[PBEsol] Co₉NbTa₂ in R-3m: volume = 12 Å³/atom